Computed values

PET-OMAD-S (machine-learned potential) run on rock-salt ScBi in Fm-3m finished: bulk modulus = 59 GPa